First-principles data

According to PET-OMat-S (machine-learned potential), Rb2LiIrBr6 (#164) ((11-20) in-plane biaxial strain of -2.4%) has an average volume per atom of 31.4 Å^3/atom.